{"formula": "NaIO2F2", "sg": "Cmcm", "case": "holes", "xc": "r2SCAN+SOC", "Seebeck coefficient α for a doping density of 1e+18/cm³ at 300 K [μV K⁻¹]": 804, "Seebeck coefficient α for a doping density of 1e+19/cm³ at 300 K [μV K⁻¹]": 606, "Seebeck coefficient α for a doping density of 1e+20/cm³ at 300 K [μV K⁻¹]": 408, "Seebeck coefficient α for a doping density of 1e+21/cm³ at 300 K [μV K⁻¹]": 207}
{"formula": "NdP3O9", "sg": "C2221", "xc": "r2SCAN", "lattice vibrational free energy at 50 K [meV per atom]": 97, "lattice vibrational free energy at 100 K [meV per atom]": 95, "lattice vibrational free energy at 200 K [meV per atom]": 87, "lattice vibrational free energy at 298 K [meV per atom]": 72, "lattice vibrational free energy at 600 K [meV per atom]": -3, "lattice vibrational free energy at 1000 K [meV per atom]": -153}
{"formula": "chalcopyrite GaAgSe2", "xc": "r2SCAN and r2SCAN+rVV10", "no": 2.793, "refractive index nc (E ∥ c)": 2.763, "expt.": "refractive index 2.617 (single crystal, in the basal plane, long-wavelength electronic limit n_inf, extrapolated), refractive index 2.58 (single crystal, at 5300 nm, along c, 293 K)"}
{"formula": "SrV2O6", "sg": "C222", "case": "holes", "xc": "r2SCAN+SOC", "remark": "The holes are so heavy that they may hop rather than move in bands, which the calculation assumes", "Seebeck coefficient α for a doping density of 1e+18/cm³ at 300 K [μV K⁻¹]": 699, "Seebeck coefficient α for a doping density of 1e+19/cm³ at 300 K [μV K⁻¹]": 501, "Seebeck coefficient α for a doping density of 1e+20/cm³ at 300 K [μV K⁻¹]": 307, "Seebeck coefficient α for a doping density of 1e+21/cm³ at 300 K [μV K⁻¹]": 135}
{"formula": "zincblende CdTe", "case": "holes", "xc": "r2SCAN+SOC", "remark": "The undoped crystal's own electrons and holes change the coefficient by 10 μV/K or more up to 10¹⁸ per cm³ at 900 K, and the second set's often at heavier doping and lower temperature too. Those values hang on the gap, and on giving electrons and holes the same relaxation time. r2SCAN usually makes a gap too narrow. HSE06 gives these bands a gap of 1.28 eV", "Seebeck coefficient α for a doping density of 1e+18/cm³ at 900 K [μV K⁻¹]": 607, "Seebeck coefficient α for a doping density of 1e+19/cm³ at 900 K [μV K⁻¹]": 426, "Seebeck coefficient α for a doping density of 1e+20/cm³ at 900 K [μV K⁻¹]": 236, "Seebeck coefficient α for a doping density of 1e+21/cm³ at 900 K [μV K⁻¹]": 95}
{"formula": "Sr3SiO5", "sg": "I4/mcm", "case": "holes", "xc": "HSE06+SOC", "Seebeck coefficient α for a doping density of 1e+18/cm³ at 300 K [μV K⁻¹]": 765, "Seebeck coefficient α for a doping density of 1e+19/cm³ at 300 K [μV K⁻¹]": 567, "Seebeck coefficient α for a doping density of 1e+20/cm³ at 300 K [μV K⁻¹]": 370, "Seebeck coefficient α for a doping density of 1e+21/cm³ at 300 K [μV K⁻¹]": 181}
{"formula": "Ca2Cu3O5", "sg": "Cmmm", "xc": "r2SCAN", "minimum Cu–O interatomic distance [angstrom]": 1.90, "minimum Ca–O interatomic distance [angstrom]": 2.48}
{"formula": "Mn2Al4Si5O18", "sg": "Cccm", "xc": "r2SCAN+U", "Mn-projected mean phonon frequency [cm-1]": 189, "Al-projected mean phonon frequency [cm-1]": 487, "Si-projected mean phonon frequency [cm-1]": 604, "O-projected mean phonon frequency [cm-1]": 514}